First-principles data

[WC] Sn₂TaTi₃ (space group No. 164), neutral Sn-on-Ta antisite, simulation box of 54 atoms: density of states within about 0.4 eV of the Fermi level = 0.859 states/eV per atom
[HSE12s] Mo₇V₅ (space group No. 12): density of states within about 0.4 eV of the Fermi level = 0.595 states/eV per atom
[DFT-r2SCAN] L12 Pt3Ag (space group Pm-3m), Ga substituting for Pt, 3.7% Ga: density of states within about 0.4 eV of the Fermi level = 0.747 states/eV per atom
[AM05] Si2C (space group P2/m), neutral C vacancy (next to 1 C), 24-atom cell: density of states within about 0.4 eV of the Fermi level = 0.200 states/eV per atom
[DFT-PBEsol] Ge₄Mo₉Si₂W (space group No. 1): density of states within about 0.4 eV of the Fermi level = 0.643 states/eV per atom
[DFT-HSE06] Al₄Au₄Ba₃ (space group No. 121), Ba-site Eu, 1/9 substitution: density of states within about 0.4 eV of the Fermi level = 0.538 states/eV per atom, spin polarisation near the Fermi level = -6.29 %, net spin moment of the cell = 11.07 μB, largest spin moment on one atom = 7.090 μB
[HISS] AuCa₂Pt₄Sn₃ (space group No. 21), Sn-site Cd (5-fold site), 1/9 substitution: density of states within about 0.4 eV of the Fermi level = 0.312 states/eV per atom
[DFT-r2SCAN] YScIrNi (space group F-43m), neutral Ni-on-Ir antisite, 32-atom cell: density of states within about 0.4 eV of the Fermi level = 0.569 states/eV per atom